Calculated properties

r2SCAN+rVV10 run on SrAs₂O₄ (C2) (remark: elastically unstable) finished: stiffness coefficient c44 = 23.2 GPa, stiffness coefficient c55 = 5.2 GPa, stiffness coefficient c66 = -1.8 GPa, stiffness coefficient c15 = 3.4 GPa, stiffness coefficient c25 = -1.0 GPa, stiffness coefficient c35 = 2.1 GPa
r2SCAN+U run on Ba2FeV2O8(OH) (P21/m) finished: enthalpy of formation = -2.58 eV atom⁻¹
HSE run on C₁₄H₁₅Cl₂NS (P1̄) finished: theoretical minimum direct energy gap = 4.48 eV, theoretical band gap including spin-orbit coupling = 4.39 eV
r²SCAN run on Nb13In2 (P-1) finished: stiffness coefficient c44 = 41.6 GPa, stiffness coefficient c55 = 40.7 GPa, stiffness coefficient c66 = 43.6 GPa, stiffness coefficient c14 = -1.3 GPa, stiffness coefficient c15 = -1.2 GPa, stiffness coefficient c16 = -0.3 GPa
r²SCAN run on intermetallic Zr₉Pd₁₁ (I4/m) finished: unscreened Drude plasma energy = 2.32 eV, lowest volume plasmon energy E_p = 12.16 eV, quasi-static Q_LSPR (−ε_1/ε_2) at 633 nm = 0.08, total solar absorptance of an opaque surface = 44 %, visible light transmittance of a 10 nm film = 34 %, spectral width of the hyperbolic regime = 0.00 eV
r2SCAN+rVV10 run on Rb₂CeNdSe₄ (rubidium cerium neodymium selenide) (P2/m) (remark: 4f levels left out) finished: theoretical minimum direct energy gap = 0.92 eV
r2SCAN+rVV10 run on ordered PbI₀.₇₅Br₁.₂₅ (P3m1) finished: centroid of the occupied Br 4p PDOS (E_VBM = 0) = -1.87 eV
r²SCAN run on Sr5IrAg (C2/c) finished: average QTAIM atomic volume of Sr = 34.8 Å³, average QTAIM atomic volume of Ir = 67.6 Å³, average QTAIM atomic volume of Ag = 67.8 Å³
r²SCAN run on MgPt2Zn2 (C2/m) finished: DOS(E_F) = 0.32 per eV per atom
r2SCAN with spin–orbit coupling run on Rh₂TeO₆ (P4₂/mnm) finished: SOC-corrected r2SCAN band gap = 0.11 eV
r²SCAN run on Fe₅SiB₂ (I4/mcm) finished: modulus of elasticity in shear = 126 GPa, Young's modulus of elasticity = 314 GPa, Poisson's ratio = 0.24, D_calc = 6.91 g/cc, K = 204 GPa, universal anisotropy = 0.22
r²SCAN run on LaPt4B (P6/mmm) finished: stiffness coefficient c11 = 300 GPa, stiffness coefficient c12 = 139 GPa, stiffness coefficient c13 = 130 GPa, stiffness coefficient c33 = 324 GPa, stiffness coefficient c44 = 53.6 GPa
r²SCAN run on BaIr2Al2 (P4/nmm) finished: bulk modulus = 98 GPa
r²SCAN run on intermetallic BaNiGa₆ (P4/mmm) finished: resistivity–mean free path product along the worst axis = 35.9 ×10⁻¹⁶ Ω m²
r2SCAN+rVV10 run on NaScSnCl₆ (sodium scandium tin chloride) (P3̄1c) finished: conduction-band effective mass parallel to the ab plane = 1.7 mₑ, effective mass of electrons along the crystallographic c axis = 1.2 mₑ
r²SCAN run on intermetallic NiPdIn₄ (I4/mcm) finished: shortest Ni–In bond length = 2.71 Å, shortest Pd–In bond length = 2.81 Å
r2SCAN+U run on CuCoCrO₄ (copper cobalt chromium oxide) (P4₁22) finished: net magnetization = 0.57 Bohr magnetons per atom
r²SCAN run on Ca₇Cu₁₇O₂₄ (calcium copper oxide) (Pm) finished: atomic volume = 11.9 A^3/atom
r²SCAN run on Hf2Pd3Zn2 (C2/m) finished: N(E_F) with SOC = 0.40 per eV per atom
r2SCAN+rVV10 run on SbBO3 (P-1) finished: stiffness coefficient c24 = 9.4 GPa, stiffness coefficient c25 = 6.3 GPa, stiffness coefficient c26 = -21.0 GPa, stiffness coefficient c34 = -3.6 GPa, stiffness coefficient c35 = -8.1 GPa, stiffness coefficient c36 = -0.8 GPa
r²SCAN run on Hf2Ni3Al (P63/mmc) finished: CIELAB lightness L* = 81, CIE a* = -2, CIE 1976 b* coordinate = -2, colour coordinate C* (CIELAB) = 3
r2SCAN+rVV10 shifted to the HSE06 gap run on C₂₀H₃₀MnN₁₆O₄S₂ (P1̄) finished: RI (long-wavelength limit) = 1.66, high-frequency dielectric constant = 2.75, refractive index at a wavelength of 589 nm = 1.68, long-wavelength Δn = 0.194, double refraction for 589 nm light = 0.209, Abbe number = 40
r²SCAN run on W4Mo4Cr (Fmmm) finished: 5d orbital population per W atom (occupied states) = 4.9, tungsten 5d band centre (filled states only, Fermi level at zero) = -3.11 eV, 4d orbital population per Mo atom (occupied states) = 5.2, molybdenum 4d band centre (filled states only, Fermi level at zero) = -3.07 eV, 3d orbital population per Cr atom (occupied states) = 5.1, chromium 3d band centre (filled states only, Fermi level at zero) = -2.26 eV
r²SCAN run on Sr₂Ta₂O₇ (strontium pyrotantalate) (Fd3̄m) finished: modulus of elasticity in shear = 105 GPa, Young's modulus of elasticity = 260 GPa, Poisson's ratio = 0.24, D_calc = 7.16 g/cc, K = 168 GPa, universal anisotropy = 0.15